compound	symmetry	case	method	result
BiAgSeS	P6$_{3}$mc, No. 186	holes	HSE06 + spin-orbit coupling	Seebeck coefficient at 300 K (doping 1e+18 per cm³) 679 μV/K; Seebeck coefficient at 300 K (doping 1e+19 per cm³) 481 μV/K; Seebeck coefficient at 300 K (doping 1e+20 per cm³) 290 μV/K; Seebeck coefficient at 300 K (doping 1e+21 per cm³) 132 μV/K
Li3BP2O8	P-1	-	r2SCAN	static permittivity 7
cubic perovskite strontium ferrate(IV)	-	-	PBEsol	electron phonon coupling lambda (carriers by spin, minority) 0.29; transport electron phonon coupling (carriers by spin, minority) 0.36
SrAsF$_{7}$	P-1, No. 2	holes	r²SCAN + spin-orbit coupling	Seebeck coefficient at 600 K (doping 1e+18 per cm³) 747 μV/K; Seebeck coefficient at 600 K (doping 1e+19 per cm³) 548 μV/K; Seebeck coefficient at 600 K (doping 1e+20 per cm³) 350 μV/K; Seebeck coefficient at 600 K (doping 1e+21 per cm³) 150 μV/K
lanthanum disilicate	P1, No. 1	at 600 kelvin	r2SCAN	cubic forces at classical thermal displacements percent of harmonic 19; four phonon percent of heat carrying phonons scattering 21; tunnelling percent of conductivity 40
NbAgCs$_{2}$Se$_{4}$	Fddd, No. 70	Ag 3d5/2 core level	HSE06	binding energy from the valence band top 365.43 eV
LuK$_{3}$Sb$_{2}$	Ibam, No. 72	at 300 kelvin	r²SCAN+rVV10	lattice thermal conductivity (a) 0.63 W/(m K); lattice thermal conductivity (b) 0.64 W/(m K); lattice thermal conductivity (c) 1.0 W/(m K)
Bi$_{2}$Se$_{3}$O$_{10}$	C2/c, No. 15	-	r2SCAN	mean phonon frequency (Bi) 94 cm-1; mean phonon frequency (Se) 280 cm-1; mean phonon frequency (O) 412 cm-1